Computed values

| formula | space group | case | method | remark | result |
|---|---|---|---|---|---|
| the reaction C2H5* → CH3CH* + H* on Rh(100) | - | - | rev-vdW-DF2 | not checked against measurements | energy change of the surface reaction, each species adsorbed on its own -0.32 eV |
| step in which adsorbed H$_{2}$O and adsorbed Cl react to give adsorbed HCl and adsorbed OH on Al/Ru-terminated RuAl(110) | - | - | r2SCAN+rVV10//rev-vdW-DF2 | the same calculation in rev-vdW-DF2 missed its lab check; the slab's lower magnetic state isn't used | energy barrier measured from the isolated adsorbed reactants 0.97 eV |
| O interstitial in amorphous InGaZnO$_{4}$ (cooling rate 270 K/ps) | - | at a site where it rests at charge 0 as a peroxide ion, with O bonded to Zn at 2.01 Å, Zn at 2.05 Å, In at 2.34 Å, and O bonded to Zn at 2.06 Å, Ga at 2.14 Å | HISS | a learned potential made the glass; not checked against measurements, and a related check on crystals missed; one site in one model; includes a lasting rearrangement of the glass | (2-/0) charge transition level below the CBM 1.45 eV; (2-/0) charge transition level above the VBM 1.87 eV |
| beta-ZrF$_{4}$ (100) | - | ligand transfer F* + In(CH3)3 → CH3* + InF(CH3)2, which hands CH3 to a top Zr atom (originally bonded to 6 F), 1.54 nm² supercell | r2SCAN+rVV10 | this method missed its lab check on barriers; a lower path may exist | E$_{a}$ from the adsorbed state 0.22 eV; TS energy relative to separated reactants -0.95 eV; E$_{a}$,rev (from the adsorbed products) 0.09 eV |
| HfO$_{4}$Zr | Pc | Si–Si defect pair (Si$_{Hf}$–Si$_{Hf}$), polar orthorhombic phase, Hf and Zr in alternate (001) planes, charge -1, spin 1/2, about C1 symmetry, nucleus: Zr with 8 O at 2.15 to 2.62 Å, with the most spin | DD-PBE0 on HSE06 geometries | this charge is never the stable one | atomic spin population (Voronoi partitioning) 0.609 electrons |
| initially clean Mo(110) with 7.2 H atoms added per nm² | - | recoil ejection of MoH from the surface, outward normal recoil on the MoH moiety as a whole, bridging ligands shared with neighbours included, surface coordination 10 Mo-Mo/1 Mo-H/2 H-Mo, Mo 1.11 Å down from the highest atom, 0.84 nm² surface cell, 0 K | r2SCAN | this method missed its lab check on differences between elements' cohesive energies | frozen-geometry removal energy E$_{rem}$ of neutral MoH 8.77 eV |
| interstitial C near the SiO$_{2}$/4H-SiC interfaces on both polar faces (model 3) | - | 0.6 Å deep in amorphous SiO$_{2}$ (interface 2, C-face 4H-SiC(000$\bar{1}$)/SiO$_{2}$), Q = +2: 1 C, 1 O, Q = -2: 1 C, 1 H, 1 O, 1 Si | HISS | one site in one model; a metastable level in HSE06; includes a wider rearrangement of the stack; the defect moves or rebonds away from this site; the same calculation in HSE06 missed its lab check | -1/-2 CTL referenced to the 4H-SiC VBM 3.49 eV |
| monoclinic O$_{2}$Zr | - | Bi replacing Zr, charge state 0, total spin 1/2, approximate point group C1 | r2SCAN on HSE06 geometries | this charge is never the stable one | spin population summed over all Bi atoms 0.22 electrons; spin population summed over all O atoms 0.76 electrons; spin population summed over all Zr atoms 0.02 electrons |